DFT results

Crystal & Symmetry & System & Method & Remark & Spin density integrated over the atom's Voronoi cell [electrons] & PAW-sphere s spin population of the atom [electrons] & p-orbital spin population in the atom's PAW sphere [electrons] & Atomic d spin population ρ$_d$ (PAW sphere) [electrons] & N$_f$↑ − N$_f$↓ in the atom's PAW sphere [electrons] \\
\hline
monoclinic HfO2 & P21/c & Sn on Hf's site next to Sr on Hf's site, charge -1, spin 1/2, about C1 symmetry, nucleus: Sn with 6 O at 1.99 to 2.14 Å, part of the defect, 2.78 Å from the atom with the most spin & HSE & this charge is never the stable one & -0.006 & -0.003 & -0.005 & -0.001 & 0.001 \\